Simulation summary

* BaSrPbRuO6 in F-43m: LDA (remark: not the ground state) density of states within about 0.2 eV of the Fermi level 0.382 states/eV per atom, spin polarisation near the Fermi level -70.74 %, largest spin moment on one atom 1.372 μB
* ScGa in Pnma: PBEsol density of states within about 0.2 eV of the Fermi level 0.818 states/eV per atom, shear modulus (Hill average) 52.87 GPa, Young's modulus (Hill average) 131.5 GPa, Poisson's ratio (Hill average) 0.243, longitudinal speed of sound in a polycrystal 5.625 km/s, transverse speed of sound in a polycrystal 3.277 km/s
* CoPtAg2Al4 in P4mm: LDA density of states within about 0.2 eV of the Fermi level 0.420 states/eV per atom, spin polarisation near the Fermi level -8.85 %, largest spin moment on one atom 0.273 μB, magnetocrystalline anisotropy (positive for an easy axis) -0.001 meV/atom, magnetocrystalline anisotropy per volume (positive for an easy axis) -0.009 MJ/m³, orbital moment of the most magnetic element 0.013 μB
* IrPtNi3Al5 in P4mm, +1.2% biaxial strain in the (001) plane: BLYP density of states within about 0.2 eV of the Fermi level 0.340 states/eV per atom